Calculated properties

At the r2SCAN meta-GGA level, YbSe2 in P4/nmm shows a 400–700 nm absorption cross section per volume of a sphere in water in the small-particle limit of 38 μm²/μm³ and a 700–1350 nm absorption cross section per volume of a sphere in water in the small-particle limit of 3.6 μm²/μm³. At the r2SCAN meta-GGA level, YMg5 in P-62m shows a perceptual lightness L* of 87, a CIE a* of -2, a CIE b* of -2 and a C*ab of 3.